Calculated properties

compound  symmetry  system  functional  remark  result
(0001) surface of β-Si$_3$N$_4$ covered with 6.0 F/nm² and 6.0 NH/nm²  -  ligand transfer F* + GeCl4 → Cl* + GeFCl3, which hands Cl to a top Si atom (originally bonded to 3 N and 1 F), in-plane supercell area: 1.50 nm2  rev-vdW-DF2//r2SCAN+rVV10  not checked against measurements  adsorption energy of the unreacted molecule (negative = exothermic) -0.33 eV; ΔE$_{rxn}$ (separated reactants → separated products) 0.70 eV; energy of the adsorbed products relative to the separated reactants, before desorption 0.33 eV; E$_{des}$ of the gaseous product 0.38 eV
O-terminated TiN(111) (1 ML of O on the sites of the next N layer, with H on one third of the O atoms)  -  Cl atom (in Cl5Si2; bonded to Si; one of 5 alike) of the adsorbed product of the step O-H* + Si2Cl6 → O-Si(SiCl3)Cl2* + HCl (SiCl3 = trichlorosilyl), surface concentration Γ = 1.08 nm⁻²  r2SCAN ΔSCF on r2SCAN+rVV10 geometries  not checked against measurements; an idealized termination; the product may have lower forms  Cl 2p3/2 BE shift, initial-state part (adsorbate-free surface WF added, reference: Cl bonded to Si in gas-phase Si$_2$Cl$_6$) -1.15 eV
hydroxylated α-Al$_2$O$_3$(0001) surface with 15.3 bridging OH groups per nm²  -  N atom (in a molecule with no bond to the surface; bonded to C and Mo; one of 2 alike) of intact adsorbed Mo(NtBu)2(NMe2)2, surface concentration Γ = 0.73 nm⁻²  HSE06 ΔSCF on r2SCAN+rVV10 geometries  not checked against measurements  core-level N 1s binding-energy shift (relative to N bonded to C and Mo in gaseous Mo(NtBu)2(NMe2)2) -0.64 eV
uncoated beta-Ga$_2$O$_3$(010)  -  ordered monolayer of the carboxylic acid C9H18O2 (R-COOH → RCOO* + H*, R = octyl, H* on a surface anion)  rev-vdW-DF2  not checked against measurements; the uncoated surface has a lower, rebuilt form; a small difference, which magnifies errors  incremental reaction energy per added molecule (1.46 → 2.91 nm⁻², negative if exothermic) -2.3 eV; incremental reaction energy per added molecule (2.91 → 4.37 nm⁻², negative if exothermic) -2.6 eV
non-crystalline In–Ga–Zn oxide with [In]:[Ga]:[Zn] = 3:2:1  -  H on metal at interstitial H (charge -1)  LAK on r2SCAN geometries  such values missed their lab check, which had only other elements; a learned potential made the glass; some sites aren't minima in HSE06; some sites include a lasting rearrangement of the glass; most sites probably have a lower form  average absolute quadrupolar coupling constant C_Q of H-2, 4 sites bonded to 1 In and 1 Ga 0.066 MHz; average absolute quadrupolar coupling constant C_Q of H-2, 7 sites bonded to 1 In and 1 Zn 0.064 MHz
clean Ni(111) single-crystal surface  -  ordered monolayer of the amine C10H6F17N (R-NH2 → RNH2*, R = 1H,1H,2H,2H-perfluorodecyl), surface density 2.4 molecules per nm², 1 in each cell  rev-vdW-DF2  not checked against measurements  per-molecule reaction energy ΔE$_r$ (from the uncoated surface and gaseous reactant, ΔE$_r$ < 0 favorable) -1.81 eV; monolayer formation energy per unit area from the uncoated surface and the gas (negative if favourable) -4.3 eV/nm²; bare-substrate work function 5.37 eV
the reactant complex of the gas-phase silylation Ru(CH2CHCH2)2(cod) + Si2H6 → Ru(CH2CHCH2)(SiH3)(cod) + SiH3CH2CHCH2  -  singlet; cod: 1,5-cyclooctadiene  ωB97X-D3(BJ)  -  entropy change from the isolated reactants at 298 K and 1 bar -164.1 J/(mol K); bond length d_Ru–Si of the additional bond between the two reacting species 2.42 angstrom; Ru-Si Mayer bond order (extra bond between the reactants) 0.76; Hirshfeld fragment charge (first reactant) 0.31 e
In$_2$O$_3$ with an amorphous structure  -  O atom (neighbours In at 2.15 Å (which has 6 O), In at 2.17 Å (4 O), In at 2.18 Å (6 O), In at 2.24 Å (5 O); 2.6 Å from the defect) at an O vacancy with one H 2.1 Å away (charge -1; as H on metal; the missing O was bonded to 3 In; the metals nearest to the vacant site are In at 1.6 Å, In at 1.8 Å, In at 2.1 Å, In at 3.6 Å and In at 3.8 Å)  DFT-r2SCAN  such values missed their lab check; a learned potential made the glass; it may ionize in a larger cell; metals trap two of the electrons, and in HSE06 such forms are almost never as stable as charge +1  ¹⁷O quadrupole coupling C_Q (eQV_zz/h) 2.11 MHz; asymmetry η$_Q$ of the quadrupole coupling tensor 0.70
γ-InSe  -  platinum in an interstitial position (Pt$_{\mathrm{i}}$), using elemental reference phases for the atomic chemical potentials  r2SCAN+rVV10 with HSE06 band edges  a lower state may be missing; not checked against measurements  formation energy for E$_F$ in the middle of the band gap 0.48 eV; equilibrium charge state for a mid-gap Fermi level 0.00 e
non-crystalline In–Ga–Zn oxide with [In]:[Ga]:[Zn] = 1:2:1  -  O atom (bonded to 1 Ga and 2 Zn; to 1 In, 1 Ga and 2 Zn without the defect; 3.47 Å from the defect) at interstitial H (charge -1; as a hydroxyl; nearest metals In at 2.5 Å, Zn at 2.6 Å, In at 2.7 Å, In at 2.7 Å and Zn at 2.8 Å)  HSE06 on r2SCAN geometries  such values missed their lab check; a learned potential made the glass; it may ionize in a larger cell; metals trap two of the electrons, and in HSE06 such forms are almost never as stable as charge +1; includes a lasting rearrangement of the glass  ¹⁷O quadrupole coupling C_Q (eQV_zz/h) -4.87 MHz
low-cristobalite SiO$_2$(101) (single-silanol coverage: 4.9 nm⁻²)  -  band of the symmetric C-H stretch of CH2 bonded to C and Zn (one mode per cell) at the reacting site after the step O-SiMe3* + ZnEt2 → O-ZnEt* + SiMe3Et (earlier: SiMe3(NMe2) binds at O-H and loses NMe2 as HNMe2), slab model with a cell area of 1.6 nm²  rev-vdW-DF2  the product may have lower forms  average interatomic distance in the bonds that stretch 1.107 angstrom
AlSb  F$\bar{4}$3m  Al-site Cd in the core of the 90° Al-core Shockley partial, Burgers vector 1/6⟨112⟩, line along ⟨110⟩, glide plane (111), core structure: glide set, with the double-period reconstruction, one defect per 17.5 Å of line  DFT-r2SCAN  not checked against measurements; includes the potential of a charged line, which depends on the cell  (+1/-1) transition level above the bulk valence band maximum for the defect at the dislocation core 0.62 eV
gas-phase dissociation Mg(iPr)2 → Mg(iPr) + iPr  -  -  CCSD(T)//ωB97X-D3(BJ)  not checked against measurements  bond dissociation energy at 0 K 2.15 eV
amorphous In-Ga-Zn oxide (In:Ga:Zn = 5:1:3)  -  In atom (bonded to 5 O; 2.93 Å from the defect) at interstitial H (charge +1; as a hydroxyl; nearest metals In at 2.6 Å, In at 2.6 Å, In at 2.7 Å, In at 2.7 Å and In at 2.8 Å)  LAK on r2SCAN geometries  such values missed their lab check, which had only other elements; a learned potential made the glass  ¹¹⁵In C_Q 279 MHz
dissociation step *Co(PF$_3$)$_4$ → *Co(PF$_3$)$_3$ + *PF$_3$ on the (0001) facet of Co  -  -  rev-vdW-DF2  -  length of the breaking Co-P bond in the transition state 2.83 angstrom; magnitude of the TS imaginary frequency with the slab atoms held fixed 108 cm-1; Bader charge on the adsorbate in the transition state (net) -0.98 e; ZPE correction to the forward barrier -0.06 eV
HfZrO$_4$  Pc  aluminum–nitrogen complex (AlHf–NO), polar orthorhombic phase, Hf and Zr in alternate (001) planes, charge +3, spin 1/2, on the O site with 2 Hf and 1 Zr at a mean 2.11 Å, about C1 symmetry, nucleus: O with 1 Al at 1.89 Å, 1 Hf at 2.15 Å and 2 Zr at 2.23 to 2.28 Å, 2.61 Å from the atom with the most spin  PBEsol on HSE06 geometries  -  ¹⁷O isotropic hyperfine coupling constant -0.36 MHz; electron–nuclear dipolar coupling constant T for ¹⁷O (A∥ = A$_{iso}$ + 2T) -2.06 MHz; electric quadrupole interaction constant eQV_zz/h of O-17 -1.75 MHz; net spin within the atom's Voronoi cell 0.012 electrons